Relaxed structures from a DFT study of these cases:
- a 2-atom Ti cluster on α-cristobalite SiO2(101) with 2.4 OSiMe3 and 2.4 OH per nm²
- a single Ti adatom on α-cristobalite SiO2(101) with 2.4 OSiMe3 and 2.4 OH per nm²
- a 3-atom Ti cluster on α-cristobalite SiO2(101) with 2.4 OSiMe3 and 2.4 OH per nm²
- a 4-atom Ti cluster on α-cristobalite SiO2(101) with 2.4 OSiMe3 and 2.4 OH per nm²
- a 5-atom Ti cluster on α-cristobalite SiO2(101) with 2.4 OSiMe3 and 2.4 OH per nm²
- a 6-atom Ti cluster on α-cristobalite SiO2(101) with 2.4 OSiMe3 and 2.4 OH per nm²

They can include metastable forms and reference structures, such as a clean host or a free molecule. Learned potentials proposed many of the starting structures, and made any amorphous part.

A slab (C12H48O64Si36Ti5, net moment 2 μB), relaxed in r2SCAN+rVV10 with the first 40 atoms held:
165
Lattice="12.8567 0 0 -2.0524 12.6918 0 0 0 30.6" pbc="T T F"
H 7.08 2.814 2
H 3.353 5.987 2
H -0.375 9.16 2
H 8.755 12.333 2
H 1.73 0.184 2.474
H 10.859 3.357 2.474
H 7.132 6.53 2.474
H 3.405 9.703 2.474
O 5.86 1.102 3.332
O 2.133 4.275 3.332
O 11.262 7.448 3.332
O 7.535 10.621 3.332
Si 6.589 2.542 3.355
Si 2.862 5.715 3.355
Si -0.866 8.888 3.355
Si 8.264 12.061 3.355
Si 2.254 0.294 3.843
O 9.266 0.518 3.774
Si 11.383 3.467 3.843
O 5.539 3.691 3.774
Si 7.656 6.64 3.843
O 1.812 6.864 3.774
Si 3.929 9.813 3.843
O 10.942 10.037 3.774
O 0 2.816 3.898
O 9.129 5.989 3.898
O 5.402 9.162 3.898
O 1.675 12.335 3.898
Si 5.232 0.017 4.345
O 2.383 1.84 4.29
Si 1.505 3.19 4.345
O 11.512 5.013 4.29
Si 10.634 6.363 4.345
O 7.785 8.186 4.29
Si 6.907 9.536 4.345
O 4.058 11.358 4.29
O 7.806 2.577 4.414
O 4.078 5.75 4.414
O 0.351 8.923 4.414
O 9.48 12.096 4.414
Si 9.104 1.725 4.828
Si 5.378 4.892 4.848
Si 1.648 8.069 4.84
O 10.411 2.672 4.866
O 6.681 5.847 4.865
O 2.957 9.015 4.867
Si 10.778 11.234 4.855
O -0.775 12.191 4.866
O 5.286 0.634 5.834
O 1.539 3.797 5.849
O 10.676 6.997 5.832
O 6.914 10.157 5.847
O 8.876 1.119 6.296
O 5.2 4.296 6.339
O 1.417 7.486 6.324
O 10.587 10.637 6.345
O 9.595 5.077 7.219
O 2.099 11.428 7.247
Si 4.831 0.202 7.32
O 0.477 1.898 7.306
Si 10.236 6.56 7.323
O 5.849 8.248 7.267
Si 6.484 9.734 7.348
Si 1.12 3.378 7.352
O 11.096 0.561 7.634
Si 9.604 1.159 7.728
O 3.613 6.93 7.669
O 3.727 1.252 7.849
O 7.373 3.783 7.798
Si 5.86 4.341 7.814
Si 2.122 7.534 7.773
O -0.116 10.089 7.798
Si -1.623 10.669 7.83
O 0.016 4.408 7.93
O 9.128 7.583 7.897
O 5.383 10.739 7.975
O 6.093 0.249 8.319
Si 12.543 0.879 8.286
O 9.709 2.672 8.297
O 2.394 3.443 8.342
Si 8.893 4.066 8.272
O 11.511 6.602 8.311
Si 5.078 7.243 8.273
O 7.761 9.777 8.335
Si 1.383 10.429 8.307
O 5.902 5.857 8.388
O 2.213 9.04 8.362
O -1.549 12.185 8.398
O 8.722 0.251 8.708
Si 3.63 2.523 8.843
O 4.981 3.411 8.791
Si -0.092 5.735 8.847
O 1.256 6.622 8.776
O 10.335 9.758 8.815
Si 8.985 8.869 8.875
Si 5.301 12.092 8.878
O 12.419 1.466 9.794
O 9.003 4.661 9.778
O 5.004 7.85 9.777
O 1.422 11.046 9.807
H 12.027 2.335 9.925
H 4.579 8.706 9.896
H 1.115 11.947 9.947
H 8.383 5.346 10.046
O 3.395 1.97 10.331
H 7.932 2.031 10.368
O -0.292 5.321 10.39
O 8.707 8.381 10.375
O 5.159 11.798 10.443
H 7.78 11.552 10.593
H -0.082 8.381 10.69
H 6.25 1.702 10.795
H 6.677 6.093 10.868
H 11.053 8.057 10.904
H 3.67 4.952 11.13
C 7.269 1.756 11.192
H 6.229 9.805 11.235
H 10.387 0.376 11.252
C -0.827 7.965 11.376
H 0.879 3.401 11.532
C 7.682 12.195 11.471
H 5.133 4.119 11.667
Si 7.868 0.023 11.756
H 7.321 2.663 11.842
Si -0.356 6.219 11.787
C 7.256 6.301 11.773
Si 7.92 8.04 11.795
Si 3.203 2.614 11.859
C 4.07 4.262 11.878
H 7.991 5.51 11.944
H 0.933 1.715 12.03
H 2.044 6.69 12.016
C 6.495 9.195 12.096
C 1.38 2.697 12.199
H 10.314 5.203 12.198
H -0.822 8.594 12.269
H 8.129 11.617 12.302
H 5.607 8.63 12.385
H 6.548 6.209 12.602
C 1.278 6.253 12.661
H 3.713 11.764 12.683
H 5.078 1.359 12.82
C 11.239 5.251 12.791
H 11.669 4.238 12.885
H 3.995 4.747 12.854
H 6.743 9.865 12.921
H 3.583 0.45 13.024
H 1.621 5.269 12.972
C 4.016 1.452 13.055
C 4.699 11.976 13.107
H 1.171 2.984 13.233
H 9.965 7.58 13.162
C 9.125 8.27 13.194
H 9.527 9.287 13.197
Ti 9.985 0.863 13.384
H 5.135 11.032 13.429
H 1.2 6.883 13.552
Ti 7.727 1.773 13.707
Ti 9.646 3.506 13.831
H 11.036 5.668 13.785
H 4.537 12.532 14.047
H 3.936 1.824 14.079
H 8.604 8.116 14.143
Ti 7.679 3.793 15.324
Ti 9.281 2.001 15.783

A slab (C12H48O64Si36Ti5, net moment 2 μB), relaxed in r2SCAN+rVV10 with the first 40 atoms held:
165
Lattice="12.8567 0 0 -2.0524 12.6918 0 0 0 30.6" pbc="T T F"
H 7.08 2.814 2
H 3.353 5.987 2
H -0.375 9.16 2
H 8.755 12.333 2
H 1.73 0.184 2.474
H 10.859 3.357 2.474
H 7.132 6.53 2.474
H 3.405 9.703 2.474
O 5.86 1.102 3.332
O 2.133 4.275 3.332
O 11.262 7.448 3.332
O 7.535 10.621 3.332
Si 6.589 2.542 3.355
Si 2.862 5.715 3.355
Si -0.866 8.888 3.355
Si 8.264 12.061 3.355
Si 2.254 0.294 3.843
O 9.266 0.518 3.774
Si 11.383 3.467 3.843
O 5.539 3.691 3.774
Si 7.656 6.64 3.843
O 1.812 6.864 3.774
Si 3.929 9.813 3.843
O 10.942 10.037 3.774
O 0 2.816 3.898
O 9.129 5.989 3.898
O 5.402 9.162 3.898
O 1.675 12.335 3.898
Si 5.232 0.017 4.345
O 2.383 1.84 4.29
Si 1.505 3.19 4.345
O 11.512 5.013 4.29
Si 10.634 6.363 4.345
O 7.785 8.186 4.29
Si 6.907 9.536 4.345
O 4.058 11.358 4.29
O 7.806 2.577 4.414
O 4.078 5.75 4.414
O 0.351 8.923 4.414
O 9.48 12.096 4.414
Si 9.109 1.719 4.844
Si 5.379 4.892 4.846
Si 1.645 8.071 4.811
O 10.405 2.681 4.864
O 6.677 5.856 4.866
O 2.954 9.016 4.87
Si 10.782 11.232 4.852
O -0.776 12.195 4.864
O 5.281 0.675 5.818
O 10.672 7.014 5.821
O 1.471 3.808 5.857
O 6.902 10.149 5.852
O 8.97 1.092 6.323
O 5.215 4.291 6.332
O 1.388 7.411 6.252
O 10.652 10.577 6.325
O 2.107 11.465 7.172
Si 4.798 0.257 7.299
O 0.393 2.012 7.41
Si 1.089 3.466 7.404
O 9.652 5.181 7.358
Si 10.296 6.661 7.35
O 5.927 8.305 7.427
Si 6.545 9.8 7.391
O 3.701 6.866 7.453
Si 2.208 7.45 7.619
O 7.424 3.792 7.736
O 11.123 0.554 7.85
Si 9.649 1.203 7.788
Si 5.907 4.331 7.793
O -0.019 10.053 7.824
Si -1.514 10.688 7.787
O 3.7 1.29 7.85
O 9.215 7.722 7.903
O 5.447 10.829 7.995
O 0.047 4.514 8.068
O 2.389 8.994 8.119
Si 5.082 7.194 8.222
Si 1.514 10.39 8.216
O -1.378 12.234 8.202
O 6.056 0.29 8.305
O 9.768 2.739 8.257
O 2.435 3.519 8.3
Si 8.906 4.104 8.301
O 11.614 6.76 8.271
O 7.856 9.906 8.318
Si 12.629 0.873 8.373
O 5.952 5.854 8.361
O 1.387 6.649 8.723
O 8.668 0.395 8.784
Si 3.637 2.578 8.835
O 5.032 3.403 8.768
O 10.433 9.881 8.848
Si -0.039 5.893 8.925
Si 9.073 8.998 8.89
Si 5.284 12.186 8.862
O 4.612 7.755 9.697
O 1.806 10.799 9.739
O 8.74 4.638 9.821
O 12.641 1.322 9.926
O 3.405 2.109 10.346
H 9.524 4.822 10.347
H 5.255 7.82 10.419
O 8.752 8.55 10.382
Ti 2.737 8.891 10.406
H 0.34 0.797 10.522
O -0.278 5.767 10.503
O 5.025 11.916 10.451
H -0.915 8.628 10.731
H 10.167 0.482 10.964
H 7.711 2.228 10.978
H 2.522 6.486 10.96
H 4.176 4.998 11.127
H 7.941 11.426 11.135
Ti 0.31 10.487 11.208
H 1.086 3.903 11.336
Ti 3.077 11.063 11.482
H 6.303 6.992 11.627
C 7.683 12.388 11.586
C 2.029 7.09 11.73
Si 3.261 2.81 11.845
H 5.46 3.961 11.753
H 10.199 6.379 11.802
Si 0.203 6.773 11.808
C -0.567 8.456 11.772
H 6.037 8.775 11.794
Si 5.847 12.586 11.784
C 7.407 1.683 11.875
C 4.422 4.27 11.904
H 6.324 1.78 11.978
Si 8.461 8.139 11.955
H -0.334 12.137 11.968
C 1.496 3.272 12.126
H 8.577 5.684 12.06
C 6.616 7.909 12.141
H 3.5 9.328 12.097
H 0.876 2.376 12.196
C 9.253 6.497 12.333
H 11.405 8.529 12.413
H 4.256 0.661 12.604
H 9.818 10.121 12.644
H 8.174 12.433 12.561
H 7.872 2.177 12.733
H 2.544 6.821 12.673
Ti 1.586 9.112 12.72
H 4.351 4.785 12.866
C 3.747 1.529 13.128
H 1.403 3.815 13.068
C 9.035 9.504 13.09
H 11.994 4.958 13.173
H 6.34 7.769 13.19
Ti 1.13 11.633 13.18
C 5.191 11.611 13.225
H 5.632 10.615 13.29
H 4.073 11.489 13.336
C -0.334 5.89 13.384
H 9.469 6.405 13.399
H 8.205 10.16 13.359
H 2.835 1.216 13.655
H 4.457 1.899 13.87
H 0.523 5.644 14.014
H -1 6.528 13.969
H 9.439 9.088 14.016
H 5.457 12.148 14.142
H 1.029 10.094 14.269

A slab (C12H48O64Si36Ti5, net moment 2 μB), relaxed in r2SCAN+rVV10 with the first 40 atoms held:
165
Lattice="12.8567 0 0 -2.0524 12.6918 0 0 0 30.6" pbc="T T F"
H 7.08 2.814 2
H 3.353 5.987 2
H -0.375 9.16 2
H 8.755 12.333 2
H 1.73 0.184 2.474
H 10.859 3.357 2.474
H 7.132 6.53 2.474
H 3.405 9.703 2.474
O 5.86 1.102 3.332
O 2.133 4.275 3.332
O 11.262 7.448 3.332
O 7.535 10.621 3.332
Si 6.589 2.542 3.355
Si 2.862 5.715 3.355
Si -0.866 8.888 3.355
Si 8.264 12.061 3.355
Si 2.254 0.294 3.843
O 9.266 0.518 3.774
Si 11.383 3.467 3.843
O 5.539 3.691 3.774
Si 7.656 6.64 3.843
O 1.812 6.864 3.774
Si 3.929 9.813 3.843
O 10.942 10.037 3.774
O 0 2.816 3.898
O 9.129 5.989 3.898
O 5.402 9.162 3.898
O 1.675 12.335 3.898
Si 5.232 0.017 4.345
O 2.383 1.84 4.29
Si 1.505 3.19 4.345
O 11.512 5.013 4.29
Si 10.634 6.363 4.345
O 7.785 8.186 4.29
Si 6.907 9.536 4.345
O 4.058 11.358 4.29
O 7.806 2.577 4.414
O 4.078 5.75 4.414
O 0.351 8.923 4.414
O 9.48 12.096 4.414
Si 9.108 1.722 4.842
Si 5.377 4.895 4.84
Si 1.648 8.069 4.836
O 10.412 2.674 4.865
O 6.683 5.846 4.865
O 2.955 9.019 4.867
Si 10.777 11.232 4.852
O -0.777 12.192 4.868
O 5.236 0.617 5.849
O 10.687 7.003 5.829
O 6.949 10.184 5.829
O 1.508 3.775 5.859
O 8.936 1.135 6.332
O 5.172 4.303 6.322
O 1.427 7.473 6.314
O 10.585 10.605 6.328
O 9.68 5.05 7.23
O 5.837 8.263 7.179
Si 10.269 6.553 7.321
Si 6.489 9.734 7.309
Si 4.816 0.243 7.366
Si 1.156 3.413 7.395
O 2.05 11.482 7.363
O 0.539 1.918 7.463
O 7.411 3.809 7.644
O 3.639 6.913 7.644
O 11.121 0.64 7.782
Si 9.6 1.182 7.802
Si 5.908 4.376 7.758
Si 2.153 7.526 7.751
O -0.117 10.02 7.789
Si -1.623 10.61 7.811
O 3.761 1.314 7.947
O 9.121 7.54 7.886
O 5.381 10.749 7.898
O 0.036 4.419 7.981
Si 5.111 7.255 8.217
O 6.124 0.271 8.307
O 2.472 3.543 8.316
Si 8.876 4.094 8.262
O 5.973 5.895 8.317
O 11.541 6.629 8.308
O 2.251 9.041 8.323
O 7.744 9.744 8.318
Si 1.363 10.393 8.336
O -1.52 12.134 8.346
Si 12.609 0.841 8.361
O 9.649 2.683 8.403
O 8.728 0.226 8.749
O 5.074 3.465 8.777
O 1.286 6.633 8.761
O 10.318 9.714 8.787
Si 5.303 12.063 8.843
Si 3.694 2.636 8.879
Si -0.071 5.764 8.875
Si 8.963 8.832 8.857
O 8.832 4.741 9.747
O 5.057 7.873 9.713
H 4.668 8.743 9.85
H 8.441 5.613 9.856
O 1.324 10.91 9.89
O 12.6 1.262 9.965
H 0.993 11.843 10.138
H 12.162 2.081 10.231
O 8.656 8.302 10.336
H -0.176 8.565 10.34
O 3.479 2.261 10.417
O -0.251 5.42 10.437
O 5.095 11.639 10.376
H 7.647 2.037 10.582
H 11.058 8.039 10.777
H 5.956 1.71 10.97
H 4.247 5.271 11.027
C -0.775 8.111 11.137
H 2.296 7.162 11.153
H 9.846 0.098 11.266
C 6.977 1.629 11.345
H 1.249 4.022 11.445
H 5.608 4.234 11.467
H 6.276 9.783 11.477
Si -0.032 6.503 11.7
Ti 0.585 0.013 11.772
C 4.601 4.54 11.759
Ti 0.081 10.7 11.778
Si 5.385 12.56 11.753
Si 3.482 3.055 11.879
H 7.236 5.926 11.858
Si 8.147 8.208 11.913
H 5.689 8.218 12.04
H -0.808 8.771 12.04
H 8.98 5.855 12.129
C 1.752 6.9 12.063
C 7.201 12.516 12.144
H 7.074 2.269 12.226
C 6.474 8.964 12.168
C 1.733 3.492 12.265
H 9.795 9.95 12.252
C 8.073 6.41 12.369
H 1.17 2.565 12.474
H 7.56 11.547 12.492
H 2.302 6.112 12.572
H 4.172 0.863 12.704
H 4.667 5.048 12.726
H 1.755 7.782 12.716
H 3.305 11.703 12.784
H 9.496 0.546 12.928
C 9.404 9.151 12.938
H 10.868 5.785 13.035
C 4.348 11.823 13.103
C 4.105 1.857 13.178
H 1.659 4.095 13.172
C -0.91 5.832 13.188
H 6.409 9.357 13.185
H 10.229 8.502 13.253
H -0.57 4.825 13.436
H 7.891 6.308 13.443
H 4.71 10.832 13.38
Ti 0.32 12.443 13.548
H 5.097 2.085 13.569
Ti -1.673 10.87 13.584
H 8.925 9.595 13.818
H 3.408 1.852 14.031
H 4.361 12.445 14.001
H -0.719 6.475 14.052
Ti -0.063 0.598 14.334

A slab (C12H48O64Si36Ti5, net moment 2 μB), relaxed in r2SCAN+rVV10 with the first 40 atoms held:
165
Lattice="12.8567 0 0 -2.0524 12.6918 0 0 0 30.6" pbc="T T F"
H 7.08 2.814 2
H 3.353 5.987 2
H -0.375 9.16 2
H 8.755 12.333 2
H 1.73 0.184 2.474
H 10.859 3.357 2.474
H 7.132 6.53 2.474
H 3.405 9.703 2.474
O 5.86 1.102 3.332
O 2.133 4.275 3.332
O 11.262 7.448 3.332
O 7.535 10.621 3.332
Si 6.589 2.542 3.355
Si 2.862 5.715 3.355
Si -0.866 8.888 3.355
Si 8.264 12.061 3.355
Si 2.254 0.294 3.843
O 9.266 0.518 3.774
Si 11.383 3.467 3.843
O 5.539 3.691 3.774
Si 7.656 6.64 3.843
O 1.812 6.864 3.774
Si 3.929 9.813 3.843
O 10.942 10.037 3.774
O 0 2.816 3.898
O 9.129 5.989 3.898
O 5.402 9.162 3.898
O 1.675 12.335 3.898
Si 5.232 0.017 4.345
O 2.383 1.84 4.29
Si 1.505 3.19 4.345
O 11.512 5.013 4.29
Si 10.634 6.363 4.345
O 7.785 8.186 4.29
Si 6.907 9.536 4.345
O 4.058 11.358 4.29
O 7.806 2.577 4.414
O 4.078 5.75 4.414
O 0.351 8.923 4.414
O 9.48 12.096 4.414
Si 9.104 1.722 4.844
Si 5.378 4.897 4.838
Si 1.646 8.066 4.839
Si 10.778 11.233 4.847
O 10.413 2.668 4.866
O 6.683 5.848 4.864
O 2.955 9.016 4.867
O -0.778 12.194 4.87
O 5.219 0.63 5.845
O 10.733 6.988 5.828
O 6.933 10.165 5.846
O 1.534 3.793 5.852
O 8.9 1.144 6.336
O 5.192 4.306 6.323
O 1.416 7.458 6.312
O 10.58 10.608 6.323
O 9.78 4.989 7.231
O 5.897 8.211 7.206
Si 10.351 6.5 7.315
Si 6.538 9.687 7.342
O 2.171 11.4 7.331
Si 4.869 0.188 7.365
O 0.614 1.863 7.364
Si 1.213 3.37 7.379
O 11.142 0.659 7.648
O 7.464 3.842 7.618
O 3.664 6.896 7.573
Si 5.944 4.353 7.75
Si 2.173 7.492 7.735
O -0.075 10.053 7.718
Si 9.611 1.162 7.785
Si -1.59 10.595 7.787
O 9.187 7.473 7.862
O 3.807 1.199 8.044
O 0.099 4.343 8.025
O 5.448 10.67 8.024
O 6.229 0.255 8.231
Si 5.11 7.219 8.215
Si 12.615 0.842 8.261
O 2.542 3.462 8.287
Si 8.925 4.081 8.267
O 11.627 6.583 8.295
O 2.268 8.998 8.319
O 7.83 9.68 8.307
Si 1.399 10.373 8.324
O 9.647 2.644 8.436
O 5.958 5.854 8.363
O -1.555 12.11 8.373
O 5.152 3.367 8.734
O 8.813 0.158 8.753
O 1.364 6.559 8.761
Si 9.049 8.763 8.833
O 10.393 9.662 8.768
Si 3.755 2.572 8.895
Si -0.004 5.709 8.896
Si 5.358 12.05 8.869
O 8.877 4.759 9.741
O 4.981 7.867 9.699
O 12.573 1.314 9.841
H 8.565 5.667 9.817
H 4.421 8.649 9.771
O 1.344 10.943 9.83
H 11.986 2.008 10.171
H 0.481 11.265 10.235
O 8.8 8.181 10.304
H 6.498 2.203 10.433
O -0.209 5.37 10.449
H 3.151 5.462 10.386
H 0.07 8.333 10.417
O 5.037 11.761 10.419
O 3.555 2.318 10.469
H 4.826 5.022 10.741
H 11.19 8.182 10.666
H 8.177 1.802 10.817
H 6.089 9.422 11.088
C 7.153 1.799 11.206
C 3.817 5.067 11.157
C -0.701 8.072 11.15
H 4.256 0.208 11.427
Ti -1.98 12.512 11.474
H 0.83 3.722 11.586
H 6.607 6.434 11.585
H 7.319 10.587 11.61
Si 6.733 0.058 11.71
Si 3.32 3.375 11.744
Si -0.359 6.369 11.79
Si 8.154 8.308 11.829
C 6.864 9.617 11.825
H 1.343 2.067 11.92
H -0.631 8.834 11.936
H 3.838 5.782 11.98
H 2.769 11.304 12.036
H 7.145 2.486 12.054
C 2.881 12.393 12.127
C 1.526 3.142 12.191
H 10.251 5.463 12.237
H 8.148 5.829 12.219
H 1.987 7.027 12.183
C 7.435 6.652 12.267
H 10.032 9.662 12.33
Ti 0.381 11.835 12.651
C 11.18 5.54 12.804
C 1.212 6.538 12.775
H 6.395 9.681 12.809
H 11.499 4.518 13.035
C 9.519 8.906 12.966
H 6.724 12.251 13.037
H 5.399 2.889 13.056
H 4.727 0.018 13.159
C 4.327 2.938 13.244
H 1.298 3.343 13.246
H 1.615 5.614 13.185
C 5.65 12.33 13.239
H 7.025 6.675 13.28
H 10.238 8.157 13.294
Ti 11.314 0.399 13.381
Ti 0.82 0.922 13.602
H 0.982 7.205 13.614
H 4 2 13.7
Ti 10.787 11.189 13.657
H 5.332 11.399 13.709
H 10.976 6.043 13.751
H 9.048 9.393 13.832
H 7.553 0.444 13.965
H 4.161 3.729 13.983

A slab (C12H48O64Si36Ti5), relaxed in r2SCAN+rVV10 with the first 40 atoms held:
165
Lattice="12.8567 0 0 -2.0524 12.6918 0 0 0 30.6" pbc="T T F"
H 7.08 2.814 2
H 3.353 5.987 2
H -0.375 9.16 2
H 8.755 12.333 2
H 1.73 0.184 2.474
H 10.859 3.357 2.474
H 7.132 6.53 2.474
H 3.405 9.703 2.474
O 5.86 1.102 3.332
O 2.133 4.275 3.332
O 11.262 7.448 3.332
O 7.535 10.621 3.332
Si 6.589 2.542 3.355
Si 2.862 5.715 3.355
Si -0.866 8.888 3.355
Si 8.264 12.061 3.355
Si 2.254 0.294 3.843
O 9.266 0.518 3.774
Si 11.383 3.467 3.843
O 5.539 3.691 3.774
Si 7.656 6.64 3.843
O 1.812 6.864 3.774
Si 3.929 9.813 3.843
O 10.942 10.037 3.774
O 0 2.816 3.898
O 9.129 5.989 3.898
O 5.402 9.162 3.898
O 1.675 12.335 3.898
Si 5.232 0.017 4.345
O 2.383 1.84 4.29
Si 1.505 3.19 4.345
O 11.512 5.013 4.29
Si 10.634 6.363 4.345
O 7.785 8.186 4.29
Si 6.907 9.536 4.345
O 4.058 11.358 4.29
O 7.806 2.577 4.414
O 4.078 5.75 4.414
O 0.351 8.923 4.414
O 9.48 12.096 4.414
Si 9.108 1.722 4.843
Si 5.377 4.895 4.84
Si 1.648 8.069 4.835
O 10.412 2.674 4.864
O 6.682 5.846 4.864
O 2.954 9.02 4.867
Si 10.778 11.232 4.851
O -0.778 12.194 4.868
O 5.234 0.617 5.85
O 10.682 7.007 5.827
O 6.946 10.19 5.825
O 1.508 3.777 5.857
O 8.942 1.135 6.335
O 5.176 4.304 6.323
O 1.426 7.463 6.307
O 10.594 10.6 6.327
O 9.665 5.073 7.242
O 5.82 8.286 7.182
Si 10.261 6.573 7.323
Si 6.48 9.754 7.308
Si 4.807 0.262 7.37
Si 1.148 3.433 7.394
O 2.027 11.509 7.378
O 0.523 1.942 7.474
O 3.638 6.902 7.639
O 7.407 3.81 7.654
Si 2.157 7.53 7.741
O 11.118 0.639 7.801
Si 9.6 1.193 7.807
Si 5.908 4.388 7.76
O -0.115 10.015 7.81
Si -1.616 10.617 7.81
O 3.76 1.348 7.937
O 9.12 7.569 7.886
O 5.377 10.777 7.89
O 0.035 4.455 7.964
Si 5.106 7.262 8.212
O 6.111 0.288 8.316
O 2.462 3.566 8.316
Si 8.872 4.104 8.269
O 5.985 5.913 8.304
O 11.534 6.654 8.308
O 2.277 9.053 8.281
O 7.736 9.767 8.315
Si 1.371 10.394 8.342
O -1.502 12.147 8.323
Si 12.612 0.847 8.363
O 9.657 2.698 8.395
O 8.716 0.252 8.759
O 5.064 3.496 8.787
O 1.278 6.667 8.767
O 10.308 9.746 8.794
Si 5.295 12.084 8.846
Si 3.685 2.662 8.879
Si -0.076 5.79 8.87
Si 8.955 8.86 8.857
O 5.043 7.876 9.71
O 8.825 4.741 9.758
H 4.651 8.745 9.843
H 8.419 5.606 9.87
O 1.36 10.867 9.905
O 12.637 1.217 9.976
H 1.005 11.794 10.24
H 12.178 1.994 10.32
O 8.639 8.339 10.338
H -0.279 8.566 10.33
O 3.461 2.284 10.415
O -0.26 5.438 10.43
O 5.09 11.648 10.376
H 7.605 2.05 10.613
H 10.987 8.004 10.812
H 5.913 1.701 10.975
H 4.258 5.28 11.07
H 2.251 7.233 11.158
C -0.841 8.105 11.151
H 9.822 0.121 11.337
C 6.93 1.628 11.363
H 1.251 4.08 11.441
H 5.608 4.225 11.506
H 6.231 9.801 11.481
Si -0.06 6.512 11.701
Ti -1.367 12.592 11.666
C 4.601 4.536 11.795
Ti 0.196 10.564 11.767
Si 5.35 12.562 11.762
Si 3.461 3.064 11.884
H 7.25 5.957 11.886
Si 8.125 8.251 11.912
H 5.667 8.218 12.018
H 9 5.916 12.123
C 1.718 6.935 12.064
H -0.878 8.774 12.052
C 6.437 8.975 12.162
H 9.787 9.994 12.234
C 7.156 12.527 12.195
H 7.007 2.262 12.25
C 1.714 3.518 12.251
H 1.144 2.582 12.402
C 8.088 6.455 12.381
H 2.287 6.141 12.544
H 7.511 11.556 12.541
H 4.116 0.859 12.654
H 1.711 7.795 12.746
H 3.254 11.695 12.747
H 4.664 5.03 12.769
C 9.362 9.225 12.937
H 9.426 0.552 12.991
H 10.856 5.755 13.039
C 4.291 11.81 13.089
C 4.033 1.831 13.172
H 1.63 4.086 13.18
C -0.922 5.818 13.189
H 6.361 9.352 13.184
H 10.165 8.573 13.304
H -0.567 4.815 13.43
H 4.649 10.817 13.364
H 7.929 6.351 13.458
Ti 0.37 12.37 13.543
H 5.001 2.041 13.627
Ti -1.717 10.876 13.61
H 8.863 9.71 13.786
H 3.281 1.797 13.981
H 4.287 12.425 13.992
Ti 0.047 0.579 14.06
H -0.739 6.459 14.056
